DFT results

[DFT (PBE)] Al₂LiNi (Fm3̄m), neutral nickel vacancy, relative to the pure elements, supercell of 32 atoms: defect formation energy = 2.55 eV
[SevenNet-l3i5 (machine-learned potential)] TiSnSe4 (P-3m1), neutral Ti interstitial, 24-atom cell, from the pure elements (remark: doubtful: it includes the strain energy of another functional's geometry): defect formation energy = -1.99 eV
[PET-OMat-S+D3(BJ) (machine-learned potential)] ε-InSe (P-6m2), neutral In-on-Se antisite (site 1 of 2), under -2% of biaxial strain in the (0001) plane, 32-atom cell, In-rich: defect formation energy = 1.45 eV
[SevenNet-0 (machine-learned potential)] MgInAlO4 (R3m), neutral Al-on-In antisite, 28-atom cell, from the pure elements: defect formation energy = -2.73 eV
[r2SCAN meta-GGA] SiO2 (P6322), neutral Li interstitial, 36-atom cell, O-rich (remark: doubtful: it includes the strain energy of another functional's geometry): defect formation energy = 2.05 eV
[DFT (PBE)] BSnTi₂ (P6₃/mmc), neutral boron vacancy, relative to the pure elements, supercell of 32 atoms (remark: doubtful: it includes the strain energy of another functional's geometry): defect formation energy = 1.90 eV
[r2SCAN meta-GGA] CuCr2S4 (I41/amd), neutral O interstitial, 28-atom cell, from the pure elements (remark: doubtful: it includes the strain energy of another functional's geometry): defect formation energy = 0.47 eV
[PBE+D3(BJ)] BiS₃Sb (P1̄), neutral antimony vacancy, relative to the pure elements, supercell of 30 atoms: defect formation energy = 2.73 eV
[r²SCAN+D3(BJ)] Al₂CHf₆N (C2/m), neutral hafnium vacancy (next to 1 C and 1 N), relative to the pure elements, supercell of 30 atoms (remark: doubtful: it includes the strain energy of another functional's geometry): defect formation energy = 4.43 eV
[DFT-LDA] Mg2SSe (R3m), neutral O interstitial, 32-atom cell, from the pure elements (remark: doubtful: it includes the strain energy of another functional's geometry): defect formation energy = -1.31 eV
[MACE-MPA-0 (machine-learned potential)] TiMoS2Se2 (P3m1), neutral Ti-on-Mo antisite, 24-atom cell, from the pure elements (remark: doubtful: it includes the strain energy of another functional's geometry): defect formation energy = -0.95 eV
[PET-OMat-S (machine-learned potential)] Co₆Fe₂MnSi₃ (I4/mmm), neutral cobalt vacancy (next to 4 Fe and 4 Si), relative to the pure elements, supercell of 24 atoms: defect formation energy = 0.96 eV
[r2SCAN meta-GGA] Cd5Se2Te3 (Cm), neutral Cd-on-Te antisite (site 3 of 3), 30-atom cell, from the pure elements (remark: doubtful: it includes the strain energy of another functional's geometry): defect formation energy = 2.96 eV
[SevenNet-0+D3(BJ) (machine-learned potential)] AlN₄Sc₂Y (R3m), neutral scandium vacancy (site 2 of 2), relative to the pure elements, supercell of 32 atoms: defect formation energy = 8.76 eV
[rev-vdW-DF2] MoSeTe (P6̄m2), neutral selenium-on-tellurium antisite, relative to the pure elements, supercell of 24 atoms: defect formation energy = -0.72 eV
[r2SCAN meta-GGA] ordered Sn₀.₅Ge₀.₂₅Si₀.₂₅ (P4̄m2), neutral tin-on-germanium antisite, (001) biaxial strain ε = +0.5%, 32-atom cell, relative to the pure elements (remark: doubtful: it includes the strain energy of another functional's geometry): defect formation energy = 0.19 eV